Calculated properties

We ran GGA-PBEsol on the band of the O-H stretch of hydrogen-bonded OH bonded to Si (5 modes per cell) on α-quartz SiO2(10-10) with 7.6 vicinal silanols per nm² (1.3 nm² cell) (remark: such values missed their lab check in r2SCAN+rVV10) and found that its harmonic wavenumber (intensity-weighted mean) is 3119 cm-1.